Calculated properties

| compound | symmetry | method | result |
|---|---|---|---|
| InAlTe3 | P21/c | r2SCAN+rVV10 | me* (13° from a*) 0.41 m₀; effective electron mass at 13° to the c direction 0.60 m₀; conduction-band effective mass along b 0.66 m₀ |
| NaScPo2 | R-3m | r2SCAN+rVV10 | electron mass m* in the basal (ab) plane 0.56 m₀; electron effective mass along [001] 1.2 m₀ |
| C14H8Mn2N2O10 | P21/c | r2SCAN+rVV10 | conduction-band effective mass along b 2.2 m₀; me* (18° from a*) 21 m₀ |
| Rb2YInCl6 | P2_1/c | r2SCAN+rVV10 | conduction-band effective mass along b 0.70 m₀; electron effective mass at 2° from the a axis 1.1 m₀; conduction-band effective mass at 2° from the normal to the (001) plane 2.1 m₀ |
| TlU2O6 | Imma | r2SCAN+U | conduction-band effective mass along b 10 m₀; electron mass parallel to the a-axis 36 m₀ |
| VO(SeO3)·H2O | P-1 | r2SCAN+U+rVV10 | effective electron mass at 2° to the c direction 1.5 m₀; me* (12° from a*) 29 m₀ |
| MnNpSe4 | P2/m | r2SCAN+rVV10 | electron effective mass at 13° from the a axis 0.34 m₀; conduction-band effective mass along b 0.75 m₀; conduction-band effective mass at 13° from the normal to the (001) plane 0.90 m₀ |
| CsRuAgH6 | Cm | r2SCAN | conduction-band effective mass along b 0.16 m₀; electron effective mass at 3° from the a axis 11 m₀; conduction-band effective mass at 3° from the normal to the (001) plane 48 m₀ |
| C8H18BrLiN2O4 | Fdd2 | r2SCAN+rVV10 | electron effective mass along [001] 3.8 m₀; conduction-band effective mass along b 4.8 m₀; electron mass parallel to the a-axis 5.0 m₀ |
| C9H10O4 | P-1 | r2SCAN+rVV10 | me* (25° from a*) 1.7 m₀; electron effective mass along a direction 11° from [01−1] 7.5 m₀; electron effective mass along a direction 9° from [1−1−1] 12 m₀ |
| Si2BP | I-42d | r2SCAN | electron mass m* in the basal (ab) plane 0.23 m₀; electron effective mass along [001] 2.0 m₀ |
| BiBSe3O9 | P2_1/c | r2SCAN | conduction-band effective mass along b 1.3 m₀; conduction-band effective mass at 26° from the normal to the (001) plane 2.8 m₀; electron effective mass along a direction 15° from [10−1] 9.1 m₀ |
| Ra3MgTaNbO9 | P3m1 | r2SCAN | electron mass m* in the basal (ab) plane 1.1 m₀; electron effective mass along [001] 1.8 m₀ |
| AuIrSe2 | R-3m | r2SCAN | electron mass m* in the basal (ab) plane 0.36 m₀; electron effective mass along [001] 0.25 m₀ |
| BaSr3O4 | Cmmm | r2SCAN | conduction-band effective mass along b 0.48 m₀; electron effective mass along [001] 0.60 m₀; electron mass parallel to the a-axis 0.62 m₀ |
| LiMnNpO6 | P4_2nm | r2SCAN | electron mass m* in the basal (ab) plane 38 m₀ |